First-principles data

LaSc3O6 in R-3 / HSE06 hybrid DFT / calculated band-gap energy: 5.60 eV
CaClI in C2/m, No. 12, at 0.5 GPa / PBEsol+D3 (remark: without LO-TO splitting) / highest-frequency Γ mode without LO–TO splitting: 250 cm-1